Computed values

Compound	Symmetry	Functional	Bulk modulus B0 [GPa]
Ca2 In1 N1	Cmcm, #63	GGA-PBEsol	48
Pd1 S1 Sc2	Cmcm, #63	r2SCAN+rVV10	111